Calculated properties

PBEsol+DMFT gives HfVO4 (P2/c) a largest long-lived d-shell local moment in the paramagnetic state of 0.985 μB and a maximum equal-time d-shell moment of 1.539 μB.
PBEsol+DMFT gives alpha″-Fe₈N a largest long-lived d-shell local moment in the paramagnetic state of 2.314 μB and a maximum equal-time d-shell moment of 2.635 μB.
PBEsol+DMFT gives a neutral native lithium interstitial (Liᵢ) in monoclinic Li₂NiCuO₄ (P2/m, #10) (32-atom simulation cell) a largest long-lived d-shell local moment in the paramagnetic state of 0.353 μB and a maximum equal-time d-shell moment of 1.239 μB.
PBEsol+DMFT gives a neutral hafnium antisite on the aluminum site (HfAl) in cubic HfFePtAl (F4̄3m, #216) (32-atom simulation cell) a largest long-lived d-shell local moment in the paramagnetic state of 1.242 μB and a maximum equal-time d-shell moment of 1.942 μB.
PBEsol+DMFT gives trigonal TiVN (112̄0) (P3m1, #156) (5.8 Å thick film) a largest long-lived d-shell local moment in the paramagnetic state of 1.027 μB, a maximum equal-time d-shell moment of 2.114 μB and a quasiparticle mass enhancement of 1.813.
PBEsol+DMFT gives P substituting for Se in Cr2AuSe4 (Fd-3m) (6.25% P) a largest long-lived d-shell local moment in the paramagnetic state of 3.115 μB and a maximum equal-time d-shell moment of 3.361 μB.
PBEsol+DMFT gives hexagonal Sc₂NbB₆ (P6/mmm, #191) a largest long-lived d-shell local moment in the paramagnetic state of 0.000 μB and a maximum equal-time d-shell moment of 1.674 μB.
PBEsol+DMFT gives a neutral missing aluminum atom (VAl) in L21 TiFe₂Al (32-atom simulation cell) a largest long-lived d-shell local moment in the paramagnetic state of 0.911 μB and a maximum equal-time d-shell moment of 1.908 μB.
PBEsol+DMFT gives Sn substituting for Ga in D03 Fe3Ga (Fm-3m) (12.5% Sn) a largest long-lived d-shell local moment in the paramagnetic state of 2.378 μB and a maximum equal-time d-shell moment of 2.644 μB.
PBEsol+DMFT predicts that a neutral zinc antisite on the manganese site (ZnMn) in tetragonal MnCoZn₂ (P4mm, #99) (32-atom simulation cell) has a largest long-lived d-shell local moment in the paramagnetic state of 3.044 μB and a maximum equal-time d-shell moment of 3.312 μB.
PBEsol+DMFT gives cubic Cr₂GaSe₄ (Fd3̄m, #227) a largest long-lived d-shell local moment in the paramagnetic state of 3.569 μB and a maximum equal-time d-shell moment of 3.746 μB.
PBEsol+DMFT predicts that tetragonal BaRh₂Ge₂ (101) (I4/mmm, #139) (3.9 Å thick film) has a largest long-lived d-shell local moment in the paramagnetic state of 0.042 μB, a maximum equal-time d-shell moment of 1.119 μB and a quasiparticle mass enhancement of 1.048.
PBEsol+DMFT predicts that trigonal Hf₂VC₃ (P3̄m1, #164) has a largest long-lived d-shell local moment in the paramagnetic state of 0.191 μB, a maximum equal-time d-shell moment of 1.734 μB and a quasiparticle mass enhancement of 1.151.
PBEsol+DMFT gives a neutral Ga interstitial in La3CoGa3Ge2 (P31m) (27-atom cell) a largest long-lived d-shell local moment in the paramagnetic state of 0.387 μB and a maximum equal-time d-shell moment of 1.489 μB.
PBEsol+DMFT gives half-Heusler NbCoGe a largest long-lived d-shell local moment in the paramagnetic state of 0.045 μB and a maximum equal-time d-shell moment of 1.715 μB.
PBEsol+DMFT gives NbMnAu2 (P4/mmm) a largest long-lived d-shell local moment in the paramagnetic state of 3.792 μB and a maximum equal-time d-shell moment of 3.898 μB.
PBEsol+DMFT gives MnFe3Si8 (P4/mmm) a largest long-lived d-shell local moment in the paramagnetic state of 0.445 μB and a maximum equal-time d-shell moment of 1.798 μB.
PBEsol+DMFT predicts that tetragonal Zr₅TiIr₂ (P4̄m2, #115) has a largest long-lived d-shell local moment in the paramagnetic state of 0.255 μB, a maximum equal-time d-shell moment of 1.621 μB and a quasiparticle mass enhancement of 1.052.
PBEsol+DMFT gives aluminum substituting for iron (AlFe) (8-fold site) in tetragonal Fe₆SnSi (P4/mmm, #123) (on 1 of 24 sublattice sites) a largest long-lived d-shell local moment in the paramagnetic state of 2.394 μB and a maximum equal-time d-shell moment of 2.633 μB.
PBEsol+DMFT predicts that a neutral Ta vacancy in TaNi7As2 (I4/mmm) (50-atom cell) has a largest long-lived d-shell local moment in the paramagnetic state of 0.110 μB and a maximum equal-time d-shell moment of 1.032 μB.
PBEsol+DMFT gives a neutral missing vanadium atom (Va_V) in tetragonal YMnVSi₂ (I4̄m2, #119) (25-atom simulation cell) a largest long-lived d-shell local moment in the paramagnetic state of 2.272 μB and a maximum equal-time d-shell moment of 2.851 μB.
PBEsol+DMFT gives Mg5CrSi6O18 (P-1) (middle pair) a largest long-lived d-shell local moment in the paramagnetic state of 3.880 μB and a maximum equal-time d-shell moment of 3.925 μB.
PBEsol+DMFT gives trigonal CoPdNi₄ (P3m1, #156) a largest long-lived d-shell local moment in the paramagnetic state of 1.201 μB, a maximum equal-time d-shell moment of 1.751 μB and a quasiparticle mass enhancement of 2.538.
PBEsol+DMFT gives monoclinic CrTi₂TaN₄ (P2/m, #10) a largest long-lived d-shell local moment in the paramagnetic state of 1.729 μB and a maximum equal-time d-shell moment of 2.352 μB.
PBEsol+DMFT gives a neutral tin antisite on the manganese site (SnMn) in cubic TiMnIrSn (F4̄3m, #216) (32-atom simulation cell) a largest long-lived d-shell local moment in the paramagnetic state of 0.870 μB and a maximum equal-time d-shell moment of 2.025 μB.
PBEsol+DMFT predicts that vanadium substituting for chromium in cubic Ti₂CrIr (Fm3̄m, #225) (25% V doping) has a largest long-lived d-shell local moment in the paramagnetic state of 1.553 μB and a maximum equal-time d-shell moment of 2.360 μB.
PBEsol+DMFT predicts that a neutral Pt-on-Ni antisite (next to 4 Fe, 2 Ni, 2 Pd and 4 Pt) in Fe3Pt4PdNi4 (Pm) (24-atom cell) has a largest long-lived d-shell local moment in the paramagnetic state of 2.801 μB and a maximum equal-time d-shell moment of 2.961 μB.
PBEsol+DMFT predicts that a thin film exposing the (101̄0) face of Ba₂TiMnSe₆ (~12 Å thick, outermost Se replaced by S) has a largest long-lived d-shell local moment in the paramagnetic state of 2.988 μB and a maximum equal-time d-shell moment of 3.251 μB.
PBEsol+DMFT predicts that C substituting for N (next to 1 Nb, 3 Ta and 2 V) in Ta2NbVN4 (Pmm2) (1 in 16) has a largest long-lived d-shell local moment in the paramagnetic state of 0.131 μB and a maximum equal-time d-shell moment of 1.688 μB.
PBEsol+DMFT gives a neutral missing iron atom (VFe) in double perovskite Ca₂FeSbO₆ (40-atom simulation cell) (remark: not the ground state) a largest long-lived d-shell local moment in the paramagnetic state of 4.640 μB and a maximum equal-time d-shell moment of 4.673 μB.
PBEsol+DMFT gives Ti2Ag3Al3 (Pmmm) a largest long-lived d-shell local moment in the paramagnetic state of 0.352 μB, a maximum equal-time d-shell moment of 1.731 μB and a quasiparticle mass enhancement of 1.246.
PBEsol+DMFT predicts that hafnium at a substitutional site (HfCo) in fcc cobalt (on 1 of 27 sublattice sites) has a largest long-lived d-shell local moment in the paramagnetic state of 0.862 μB and a maximum equal-time d-shell moment of 1.657 μB.